Calculated properties

L12 La₃In (No. 221); r²SCAN; E_f -0.39 eV atom⁻¹
Ag₂ZnIn₂S₅ (No. 122); r²SCAN; E_f -0.64 eV atom⁻¹
Ti4CuN2 (Cmcm); r²SCAN; E_f -1.25 eV atom⁻¹
LuCrB₄ (No. 55); r2SCAN+rVV10; E_f -0.75 eV atom⁻¹
TaV₃C (No. 12); r²SCAN; E_f -0.29 eV atom⁻¹
orthorhombic yttrium tungstate (No. 60); HSE; E_f -2.72 eV atom⁻¹ [experiment: formation enthalpy -4740 kJ/mol]
Eu3Ag2 (P4/mbm); r²SCAN; E_f -0.25 eV atom⁻¹
Ti₂Pd₉Pb (No. 123); r²SCAN; E_f -0.55 eV atom⁻¹
ZrNiGa (No. 189); r2SCAN+rVV10; E_f -0.70 eV atom⁻¹
Li₂WF₆ (No. 136); r2SCAN+U; E_f -2.96 eV atom⁻¹
Cu₁₆Hg₇OsSi₈Te₂₄S₈ (No. 8); r2SCAN+rVV10; E_f -0.15 eV atom⁻¹
ZnMnSnO₄ (No. 91); r2SCAN+U; E_f -1.91 eV atom⁻¹
CuTaF₆ (No. 148); r2SCAN+rVV10; E_f -2.92 eV atom⁻¹
CaZrV₂O₈ (No. 119); r²SCAN; E_f -3.06 eV atom⁻¹
AuSi29N40 (P1); r²SCAN; E_f -1.13 eV atom⁻¹
Rb₃Ta(O₂)₄ (rubidium tetraperoxotantalate) (No. 121); r2SCAN+rVV10; E_f -1.61 eV atom⁻¹